Q: What does r²SCAN give for hydrogen interstitial in melt-quenched amorphous InGaZnO4 (3 K/ps) (q = +1, O–H group with O–Ga = 1.88 Å, O–Zn = 2.05, 2.21 Å, H···O = 1.58 Å to the next O) (remark: a learned potential made the glass; this method's wavenumbers just missed their lab check)?
A: The O-H stretching vibration wavenumber without anharmonic correction is 2802 cm^-1, the d_O-H is 1.014 Å and the Bader charge of H is 0.62 e.